DFT results

Task: estimate the LAK on r²SCAN geometries result for an O atom (bonded to 3 In and 1 Zn; 3.36 Å from the defect) at an O vacancy holding one H (charge -1; as H on metal; the missing O was bonded to 3 In and 1 Zn; nearest metals Zn at 1.8 Å, In at 1.8 Å, In at 2.2 Å, Zn at 2.9 Å and In at 3.2 Å) in amorphous indium-zinc oxide (2:1 In:Zn) (remark: such values missed their lab check; a learned potential made the glass; it may ionize in a larger cell; metals trap two of the electrons, and in HSE06 such forms are almost never as stable as charge +1).
Answer: quadrupole coupling C_Q of ¹⁷O 3.47 MHz

Q: What does transition-state theory on rev-vdW-DF2//r²SCAN+rVV10 give for the reaction Mo(MeCp)(CO)2(NO) → Mo(MeCp)(CO)(NO)* + CO (Mo(MeCp)(CO)2(NO) = dicarbonyl(methylcyclopentadienyl)(nitrosyl)molybdenum) on a-Si<sub>3</sub>N<sub>4</sub> surface bearing 4.3 NH<sub>2</sub> groups and 4.3 NH groups per nm² (1.16 nm² surface unit cell, gas-phase pressure of 10 Pa) (remark: this method missed its lab check on sticking probabilities; its edge-sharing tetrahedra may be unusually reactive; one patch of a glass that a learned potential made; the slab has a lower form)?
A: The log10 of the net rate per site in s⁻¹, ignoring competing reactions (150 °C) is -8.7, the log10 of the net rate per site in s⁻¹, ignoring competing reactions (250 °C) is -7.3, the log10 of the net rate per site in s⁻¹, ignoring competing reactions (350 °C) is -6.4 and the log10 of the net rate per site in s⁻¹, ignoring competing reactions (450 °C) is -5.7.

Task: estimate the optB88-vdW//rev-vdW-DF2 result for Ir(C<sub>2</sub>H<sub>4</sub>) on the mixed aluminum/iridium-terminated IrAl (110) surface (remark: the same calculation in rev-vdW-DF2 missed its lab check).
Answer: formation energy (against Ir(s), CH4(g) and H2(g)) 2.20 eV

Task: estimate the RPBE result for HCl on the bare niobium (110) surface (coverage 0.81 per nm², reacted: split into Cl (on Nb) and H (on Nb), 1 Cl-H bond opened) (remark: the same calculation in r2SCAN+rVV10 missed its lab check; other products may be lower).
Answer: reactive adsorption energy from the gas (negative if exothermic) -2.92 eV